Computed values

Se grain-boundary diffusion in fcc Ag along the Σ5 (310)[001] symmetric tilt boundary; RPBE (remark: the same calculation in r2SCAN missed its lab check; may depend on the cell's width); activation energy Q for diffusion parallel to [001], incl. any defect formation 0.52 eV; activation energy difference relative to bulk diffusion, along the easiest direction -0.45 eV; Qgb − Qv + E_seg (minimum over directions, E_seg < 0 for segregation) -0.87 eV